First-principles data

r²SCAN+rVV10 predicts that Ba6N3H2Cl [P-3m1] has an unsigned quadrupole coupling constant (QCC) of Cl of 2.88 MHz and a highest NQR transition frequency for Cl of 1.44 MHz.

r²SCAN predicts that Nb2ZrAs [Cmcm, orthorhombic] has a real part of the dielectric constant at a wavelength of 633 nm of 5.7 and an imaginary dielectric function ε2(633 nm) of 22.